Computed values

silver subfluoride (Ag2F) (space group P-3m1), (11-20) surface, 4.6 Å film by PBE → mean distance to the nearest neighbour 2.442 Å, distance between the film's outermost nuclei 3.175 Å, shortest distance between two atoms 2.389 Å
thenardite (Na2O4S) (space group Fddd), (001) surface plane, 15.4 Å slab by HSE06@PBE → calculated smallest direct gap 6.668 eV
(11-20) AuGeSc surface (space group P6_3mc), 4.3 Å slab by rev-vdW-DF2 (remark: doubtful: the cells may differ in a second way, such as a distortion that only some of them made, so their differences needn't come from the stated change) → work function 4.51 eV
AlBP2, sheet by PBEsol → mean in-plane Young's modulus of the sheet 82.29 N/m
CoNi3Si8 (space group Pmmm), neutral antisite Co on the Ni sublattice (CoNi) (site 2 of 2), pure-element reservoirs, 24-atom supercell by LDA (remark: doubtful: it includes the strain energy of another functional's geometry) → defect formation energy -0.55 eV
AgCuZn (space group Imma) by PBEsol → volume 15.2 Å³ per atom
(110) beta-HgS surface, 8.3 Å slab by vdW-DF-cx (remark: doubtful: it includes the strain energy of another functional's geometry) → surface energy 0.31 J/m²
MoReS2Se2 (space group Cm), isolated sheet, 1-layer-thick film by LDA → work function 4.35 eV
BaPtP (space group P213) by r2SCAN+rVV10 → density of states within about 0.4 eV of the Fermi level 0.382 states/eV per atom
AlO3Sc (space group Cm) by PBE → lattice constant a 11.86 Å, lattice constant b 3.058 Å, lattice constant c 6.372 Å, density 3.604 g/cm³, mean distance to the nearest neighbour 1.903 Å, β of the conventional cell 107.0 ° [experimental value: AlO3Sc (perovskite, Pnma): density 4.28 g/cm³]
alpha-Cl2Mg (space group R-3m), isolated sheet, 2 layers thick by PBE+D3(BJ) → ionization potential 8.19 eV
Al2GaN4Sc (space group P3m1) by PBE → calculated widest gap near the Fermi level 3.044 eV, calculated gap between filled and empty levels 3.044 eV